First-principles data

Task: estimate the r2SCAN result for Sc6Ru2LiAg3 (I4mm, no. 107).
Answer: DOS within ~0.4 eV of EF 0.677 states/eV per atom, highest zone-center phonon frequency of the computed cell 370.2 cm-1 and mixing energy relative to Sc3RuAg2 and Sc3RuLi2 in the P4/mmm structure -15.98 meV per atom